Calculated properties

Formula & Symmetry & Case & Method & Distance from indium to the furthest atom in its first coordination sphere [Å] & ε$_⊥$ (normal to the (001) plane) [%] \\
\hline
Al1 As1 In7 P7 & No. 6 & +1% biaxial strain in the (001) plane & r²SCAN & 2.631 & -0.557 \\